{"formula": "SiHCl3* → SiCl3* + H* on Si-terminated C54-TiSi2(111) with 10.3 Cl/nm² preadsorbed", "case": "1.36 nm² cell", "xc": "optB88-vdW//rev-vdW-DF2", "remark": "the same calculation in rev-vdW-DF2 missed its lab check on clean surfaces' barriers; the layer has a lower arrangement that the search missed; the barrier may be too high, as the path starts above the reactants' lowest state; the surface itself rearranges; counts from the reactant's rearranged layer; the top may be too high, as its layer is in a higher form than the reactant's; may include a further rebuilding of the surface; a lower path, on which other bonds change too, may exist; the clean surface's value is doubtful", "transition-state destabilisation relative to the clean surface, both energies referenced to the gas (positive = less stable) [eV]": 1.51}
{"formula": "CH3CH2I(ads) → CH2CH2I(ads) + H(ads) on Ir(111) with 1.9 nm⁻² of preadsorbed hexafluoroacetylacetonate", "case": "1.61 nm² cell, hfac: hexafluoroacetylacetonate", "xc": "optB88-vdW//rev-vdW-DF2", "remark": "the same calculation in rev-vdW-DF2 missed its lab check on clean surfaces' barriers; the clean surface's cell may differ in width", "transition-state destabilisation relative to the clean surface, both energies referenced to the gas (positive = less stable) [eV]": 0.42}
{"formula": "MoI dissociation (MoI* → Mo* + I*) on Mo3Si(110), Si terminated, at an Si precoverage of 11.8 per nm²", "case": "1.35 nm² cell", "xc": "optB88-vdW//rev-vdW-DF2", "remark": "the same calculation in rev-vdW-DF2 missed its lab check on clean surfaces' barriers; the barrier may be too high, as the path starts above the reactants' lowest state; the surface itself rearranges", "transition-state destabilisation relative to the clean surface, both energies referenced to the gas (positive = less stable) [eV]": -0.62}
{"formula": "reaction Rh(Me-amd)(CO)2* → Rh(CO)2* + Me-amd* on Rh(111) precovered with 10.2 Si per nm²", "case": "1.57 nm² cell, Me-amd: N,N'-dimethylacetamidinate", "xc": "optB88-vdW//rev-vdW-DF2", "remark": "the same calculation in rev-vdW-DF2 missed its lab check on clean surfaces' barriers; the surface itself rearranges; it binds differently on the clean surface", "transition-state destabilisation relative to the clean surface, both energies referenced to the gas (positive = less stable) [eV]": -0.15}
{"formula": "SiH2I2* → SiH2I* + I* on Co-precovered, Si-terminated CoSi2(111) (5.4 Co/nm²)", "case": "1.12 nm² cell", "xc": "r2SCAN+rVV10//rev-vdW-DF2", "remark": "the same calculation in rev-vdW-DF2 missed its lab check on clean surfaces' barriers; the saddle has no imaginary mode on a rigid slab; may include the slab's own magnetism; the barrier may be too low, as DFT didn't follow the whole path; an earlier saddle may be higher; it binds differently on the clean surface", "transition-state destabilisation relative to the clean surface, both energies referenced to the gas (positive = less stable) [eV]": -2.28}
{"formula": "reaction Ru(chd)(CO)3* → Ru(chd)(CO)2* + CO* on Ru(10-15) precovered with 5.9 O per nm²", "case": "1.69 nm² cell, chd: 1,3-cyclohexadiene", "xc": "RPBE//rev-vdW-DF2", "remark": "the layer rearranges into a higher form than its reference, and a lower one may exist; the search may have missed a lower arrangement of the layer; it binds differently on the clean surface; the top lies below the separated reactants or products", "transition-state destabilisation relative to the clean surface, both energies referenced to the gas (positive = less stable) [eV]": 1.49}
{"formula": "the reaction HCHO* → HCO* + H* on Mo(110) precovered with 2.3 acac per nm²", "case": "1.75 nm² cell, acac: acetylacetonate", "xc": "r2SCAN+rVV10//rev-vdW-DF2", "remark": "the same calculation in rev-vdW-DF2 missed its lab check on clean surfaces' barriers; the layer has a lower arrangement that the search missed; the clean surface's cell may differ in width", "transition-state destabilisation relative to the clean surface, both energies referenced to the gas (positive = less stable) [eV]": 0.31}
{"formula": "dissociation of adsorbed Si2Cl6 into 2 SiCl3* on Si-terminated tetragonal MoSi2(112) precovered with 6.5 Cl atoms nm⁻²", "case": "1.24 nm² cell", "xc": "RPBE//rev-vdW-DF2", "remark": "the surface itself rearranges; the layer rearranges into a higher form than its reference, and a lower one may exist; may include a further rebuilding of the surface; a lower path, on which other bonds change too, may exist; the clean surface's value is doubtful", "transition-state destabilisation relative to the clean surface, both energies referenced to the gas (positive = less stable) [eV]": 4.53}